First-principles data

HISS predicts that a regular As-As bond with added H and F near the interface of Al2O3 on As-terminated In0.5Ga0.5As(001) (distance from interface 1 1.2 Å, within In0.5Ga0.5As, upper (001) face ending in As and adjoining Al2O3) (remark: one site in one model; the defect moves or rebonds away from this site; includes a wider rearrangement of the stack; not checked against measurements) has a binding energy of H and F relative to the free atoms (positive = bound), charge +2 in initial and final configurations of 7.61 eV.